TiTa₂Si₂ (P4/mbm, no. 127)
functional: PBEsol+DMFT
largest screened d-shell local moment in the paramagnetic phase: 0.048 Bohr magnetons
largest instantaneous d-shell magnetic moment: 1.592 Bohr magnetons
ratio of the quasiparticle effective mass to the band mass: 1.070